## tetragonal ClHRb$_{2}$ in P4/mmm
PET-OMAD-S (machine-learned potential) results
lowest zone-centre optic mode frequency (negative when imaginary): 36.24 cm^-1

## tetragonal Au$_{2}$CuIn in P4/mmm
GGA-PBEsol results
lowest zone-centre optic mode frequency (negative when imaginary): 50.59 cm^-1
589 nm refractive index: 1.621
extinction coefficient at 193 nm: 1.664

## monoclinic Au$_{2}$HfRb$_{2}$Te$_{4}$ in C2/m
PET-OMat-S (machine-learned potential) results
lowest zone-centre optic mode frequency (negative when imaginary): -30.81 cm^-1

## rhombohedral As$_{2}$SeTe$_{2}$ in R-3m
PET-MAD-S 1.6+D3(BJ) (machine-learned potential) results
lowest zone-centre optic mode frequency (negative when imaginary): 36.24 cm^-1